According to r2SCAN+rVV10//rev-vdW-DF2, the reaction Ni(tmeda)Cl2(g) + 1/5 (CH3)3CNH2(g) → Ni(s) + 4/5 tmeda(g) + 7/10 C2H4(g) + 3/5 HCN(g) + 2 HCl(g) (tmeda: tetramethylethylenediamine) (remark: this method missed its lab check, putting depositions too far uphill) has an electronic reaction energy of 3.51 eV, a reaction free energy with each gas at 1 bar (200 °C) of 0.87 eV, a reaction free energy with each gas at 1 bar (300 °C) of 0.41 eV and a reaction free energy with each gas at 1 bar (400 °C) of -0.06 eV.
At the rev-vdW-DF2 level, the reaction W((CH3)3CN)2(N(CH3)2)2(g) + 5 chd(g) → W(s) + 5 cyclo[CH2CH2CH2CH2CHCH](g) + 2 CH3C(CH2)CH3(g) + 4 HCN(g) (chd: 1,3-cyclohexadiene) (remark: this method missed its lab check, putting depositions too far uphill) shows an electronic reaction energy of 2.71 eV, a reaction free energy with each gas at 1 bar (200 °C) of -1.16 eV, a reaction free energy with each gas at 1 bar (300 °C) of -1.90 eV and a reaction free energy with each gas at 1 bar (400 °C) of -2.63 eV.
According to r2SCAN+rVV10//rev-vdW-DF2, the reaction Ti(CH3)2Cp2(g) + 31/3 SiH2Cl2(g) → TiSi2(s) + 25/3 SiCl2(g) + 6 C2H4(g) + 13/3 H2(g) + 4 HCl(g) (remark: this method missed its lab check, putting depositions too far uphill) has an electronic reaction energy of 18.83 eV, a reaction free energy with each gas at 1 bar (200 °C) of 10.47 eV, a reaction free energy with each gas at 1 bar (300 °C) of 8.80 eV and a reaction free energy with each gas at 1 bar (400 °C) of 7.15 eV.
At the optB88-vdW//rev-vdW-DF2 level, the reaction Co(Me-amd)2(g) → Co(s) + 2 C2H4(g) + 4 HCN(g) + 3 H2(g) (Me-amd: N,N'-dimethylacetamidinate) (remark: this method missed its lab check, putting depositions too far uphill) shows an electronic reaction energy of 6.65 eV, a reaction free energy with each gas at 1 bar (200 °C) of 0.20 eV, a reaction free energy with each gas at 1 bar (300 °C) of -0.92 eV and a reaction free energy with each gas at 1 bar (400 °C) of -2.04 eV.
At the rev-vdW-DF2 level, the reaction Sc(acac)3(g) + 1/2 Si2H6(g) → ScSi(s) + 9/4 CH3C(O)CHCCH2(g) + 15/4 CO(g) + 21/4 H2(g) (acac: acetylacetonate) (remark: this method missed its lab check, putting depositions too far uphill) shows an electronic reaction energy of 14.62 eV, a reaction free energy with each gas at 1 bar (200 °C) of 6.42 eV, a reaction free energy with each gas at 1 bar (300 °C) of 4.99 eV and a reaction free energy with each gas at 1 bar (400 °C) of 3.55 eV.